DFT results

When V₃B₂ deposited on 4H-SiC(0001̄) is calculated with r2SCAN meta-GGA, the areal energy density of the interface is 2.74 J m-2.
When TiNiGa deposited on zinc oxide (0001) is calculated with r2SCAN meta-GGA, the areal energy density of the interface is -2.61 J m-2.
We ran r2SCAN meta-GGA on NiGa deposited on β-Ga₂O₃(100) and found that its areal energy density of the interface is 1.04 J m-2.
We ran r2SCAN meta-GGA on VPd₃ deposited on AlGaSb₂(001) and found that its areal energy density of the interface is -0.22 J m-2.
When dinickel germanide deposited on AlGaSb₂(001) is calculated with r2SCAN meta-GGA, the areal energy density of the interface is 0.87 J m-2.
When TaIr₃ deposited on 3C-SiC(110) is calculated with r2SCAN meta-GGA, the areal energy density of the interface is 2.32 J m-2.
We ran r2SCAN meta-GGA on gadolinium deposited on gallium arsenide (100) and found that its areal energy density of the interface is -3.55 J m-2.
We ran r2SCAN meta-GGA on cobalt monosilicide deposited on 3C-SiC(100) and found that its areal energy density of the interface is 1.71 J m-2.